Crystal  Symmetry  Case  Method  Remark  Result
AgGaIn4Se8  #111  -  r2SCAN+rVV10 and r2SCAN  -  C11 50.6 GPa; C12 31.7 GPa; C13 25.9 GPa; C33 41.4 GPa; C44 18.7 GPa; C66 26.7 GPa
AlNi2Sc  #225  -  r2SCAN meta-GGA  -  electron–phonon coupling constant λ 0.30; relative contribution of the three lowest phonon branches to λ 61 %; superconducting Tc 0.00 K; anisotropic Tc 0.00 K; electronic heat capacity coefficient renormalised by electron-phonon coupling 6.6 mJ/(K² mol of formula units); density of states at the Fermi level for both spins 0.54 per eV per atom
NdS6Tm3  #11  -  r2SCAN meta-GGA  -  Frohlich parameter (hole) 1.6; electron polaron coupling constant α 1.5
C4H8BNaO4  #15  conduction electrons  r2SCAN + spin-orbit coupling  -  max. power factor/τ (T = 300 K) 6.8 ×10¹⁰ W/(m K² s); max. power factor/τ (T = 600 K) 17 ×10¹⁰ W/(m K² s); max. power factor/τ (T = 900 K) 27 ×10¹⁰ W/(m K² s)
CuLa3Se7Sn  #173  at 600 K  r2SCAN+rVV10  -  frequency below which phonons contribute 50% of κL 29 cm-1; frequency below which phonons contribute 90% of κL 72 cm-1
scheelite LuO4V  -  -  r2SCAN meta-GGA  -  specific heat capacity at constant volume cV (T = 298 K) 0.380 kJ/(kg K)
Ag2P2Si  #122  -  r2SCAN meta-GGA  -  largest longitudinal piezoelectric stress constant 0.15 C/m2; largest longitudinal piezoelectric charge coefficient 2.5 pC/N; highest piezoelectric d constant for shear deformation 10.0 pC/N; abs(dh) 0.0 pC/N; maximum longitudinal g coefficient 19.6 mV m/N; (k_t²)_max 0.1 %
CaHfO7Si2  #5  -  r2SCAN meta-GGA  signs depend on the cell's orientation  piezoelectric matrix element e14 (stress-charge form) 0.75 C/m2; piezoelectric matrix element e16 (stress-charge form) 0.46 C/m2; piezoelectric matrix element e21 (stress-charge form) 0.06 C/m2; piezoelectric matrix element e22 (stress-charge form) -0.15 C/m2; piezoelectric matrix element e23 (stress-charge form) -0.25 C/m2; piezoelectric matrix element e25 (stress-charge form) 0.08 C/m2